Simulation summary

Q: What does PBEsol + Boltzmann transport give for O/Cu(100) (fcc Cu) at 3.9 O atoms/nm² after random deposition and annealing (mean over 2 configurations, 102 Å² surface unit cell) (remark: the same calculation in r2SCAN missed its lab check; the samples are probably one ordered structure)?
A: The complement of the specularity parameter, 1 - p (0 for specular scattering) is 0.674 and the surface-scattering contribution to the resistivity–thickness product per surface, thick-film limit is 7.73 μΩ cm nm.

Q: What does LAK + Boltzmann transport give for single Ti atom adsorbed on the bcc Mo(100) surface in each periodic cell (simulation cell covering 159 Å² of surface) (remark: the same calculation in r2SCAN missed its lab check; the bare face reconstructs in this cell)?
A: The complement of the specularity parameter, 1 - p (0 for specular scattering) is 0.716, the surface-scattering contribution to the resistivity–thickness product per surface, thick-film limit is 9.63 μΩ cm nm, the diffuse scattering cross section per defect is 13.2 Å² and the Δ(ρt)/n_d with n_d in nm⁻² (clean surface as reference) is 1.77 μΩ cm nm.

Q: What does r2SCAN + Boltzmann transport give for NiAl (110) face, CsCl-type, carrying 7.5 deposited carbon atoms per square nanometre, put down at random and annealed (mean over 2 configurations, 93 Å² surface unit cell) (remark: this method missed its lab check on pure metals)?
A: The complement of the specularity parameter, 1 - p (0 for specular scattering) is 1.065, the surface-scattering contribution to the resistivity–thickness product per surface, thick-film limit, averaged over current directions is 14.75 μΩ cm nm, the one surface's contribution to (ρ − ρ_0)d in a thick film with current along [001] is 10.02 μΩ cm nm and the one surface's contribution to (ρ − ρ_0)d in a thick film with current along [1-10] is 19.50 μΩ cm nm.

Q: What does PBEsol + Boltzmann transport give for Cl/Ru(10-10) (hcp Ru) at 4.3 Cl atoms/nm² after random deposition and annealing (mean of 2 samples, cut with its top layer 0.78 Å above the next, 92 Å² surface cell) (remark: the same calculation in r2SCAN missed its lab check)?
A: The complement of the specularity parameter, 1 - p (0 for specular scattering) is 0.709, the surface-scattering contribution to the resistivity–thickness product per surface, thick-film limit, averaged over current directions is 4.81 μΩ cm nm, the one surface's contribution to (ρ − ρ_0)d in a thick film with current along [1-210] is 6.16 μΩ cm nm and the one surface's contribution to (ρ − ρ_0)d in a thick film with current along [0001] is 3.46 μΩ cm nm.

Task: estimate the r2SCAN + Boltzmann transport result for fcc Al(100) roughened by a half-monolayer strip of its own atoms between two straight steps (neighbouring steps ca. 14.1 Å apart, surface area 80 Å² per cell) (remark: this method missed its lab check).
Answer: complement of the specularity parameter, 1 - p (0 for specular scattering) 0.356, surface-scattering contribution to the resistivity–thickness product per surface, thick-film limit, averaged over current directions 4.03 μΩ cm nm, per-surface coefficient of the 1/thickness term in thick-film resistivity along [011], parallel to the step edges 3.04 μΩ cm nm and product of film thickness and extra resistivity from each surface of a thick film, in the [01-1] direction across the step edges 5.02 μΩ cm nm

Task: estimate the LAK + Boltzmann transport result for Al-terminated θ-CuAl2(100) with a flat, clean surface (as-cut spacing of 1.09 Å from the top layer to the (Al) layer below, A = 115 Å² per surface cell) (remark: the same calculation in r2SCAN missed its lab check on pure metals; the bare face reconstructs in this cell).
Answer: complement of the specularity parameter, 1 - p (0 for specular scattering) 0.481, surface-scattering contribution to the resistivity–thickness product per surface, thick-film limit, averaged over current directions 7.16 μΩ cm nm, one surface's contribution to (ρ − ρ_0)d in a thick film with current along [001] 5.88 μΩ cm nm, one surface's contribution to (ρ − ρ_0)d in a thick film with current along [010] 8.44 μΩ cm nm, non-specularity 1 − p of electron scattering, unrelaxed geometry (0 if specular) 0.370 and thickness-normalized surface resistivity contribution, Δρ·t per surface, thick film, hypothetical perfectly diffuse surface 14.87 μΩ cm nm

Task: estimate the PBEsol + SOC + Boltzmann transport result for IrAl(110) (CsCl structure type) with a single Ir atom adsorbed per surface supercell (simulation cell covering 101 Å² of surface) (remark: the same calculation in r2SCAN missed its lab check on pure metals; a wider cell would probably scatter more).
Answer: complement of the specularity parameter, 1 - p (0 for specular scattering) 0.248, surface-scattering contribution to the resistivity–thickness product per surface, thick-film limit, averaged over current directions 10.76 μΩ cm nm, one surface's contribution to (ρ − ρ_0)d in a thick film with current along [001] 5.56 μΩ cm nm, one surface's contribution to (ρ − ρ_0)d in a thick film with current along [1-10] 15.82 μΩ cm nm, diffuse scattering cross section per defect 5.5 Å² and Δ(ρt)/n_d with n_d in nm⁻² (clean surface as reference) 2.38 μΩ cm nm

Q: What does r2SCAN + Boltzmann transport give for fcc Ir(100) capped with an ordered single layer of O at one atom per primitive surface unit cell (1×1 lateral periodicity) (remark: this method missed its lab check; the layer's order was imposed; the layer has no moiré or disorder to scatter from)?
A: The complement of the specularity parameter, 1 - p (0 for specular scattering) is 0.195 and the surface-scattering contribution to the resistivity–thickness product per surface, thick-film limit is 1.44 μΩ cm nm.

Task: estimate the r2SCAN + Boltzmann transport result for bcc W(100) with one adsorbed Al atom per cell (161 Å² surface cell) (remark: this method missed its lab check; the bare face reconstructs in this cell).
Answer: complement of the specularity parameter, 1 - p (0 for specular scattering) 0.648, surface-scattering contribution to the resistivity–thickness product per surface, thick-film limit 12.61 μΩ cm nm, diffuse scattering cross section per defect 35.6 Å² and Δ(ρt)/n_d with n_d in nm⁻² (clean surface as reference) 6.93 μΩ cm nm